First-principles data

TiN(111), with a full layer of F in the places of the next N versus amorphous SiO2 with 4.1 OH per nm², initial uptake of MoOCl4 with no inhibitor, precursor at 10 Pa by transition-state theory on rev-vdW-DF2//r2SCAN+rVV10 (no better than guessing on published processes) (remark: this method missed its lab check on sticking probabilities; first steps on ideal surfaces, not a film's selectivity; one patch of a glass that a learned potential made; the slab has a lower form; this approach missed its lab check on selectivity) → log10 of the uptake rate on F-covered TiN over that on SiO2 (250 °C) -2.7, log10 of the uptake rate on F-covered TiN over that on SiO2 (400 °C) -2.4